| Crystal | Case | Method | Remark | Result |
|---|---|---|---|---|
| molybdenum diffusing along a symmetric Σ3 (111)[1-10] tilt boundary in FCC iridium | - | r²SCAN | this method missed its lab check | migration energy of the substitutional molybdenum–iridium vacancy complex along [1-10] 2.68 eV; migration energy of the substitutional molybdenum–iridium vacancy complex along [11-2] 2.68 eV |
| boundary diffusion of Mo along the commensurate (coincidence) Ir(111)/3C-SiC(111) interface, Si termination | 4:3 lattice match, 30° rotation, strains of 1.9% and 1.9% in SiC | RPBE | the same calculation in r2SCAN missed its lab check; an idealized interface | migration energy of the substitutional molybdenum–iridium vacancy complex along [-101] 2.84 eV; migration energy of the substitutional molybdenum–iridium vacancy complex along [1-21] 2.84 eV |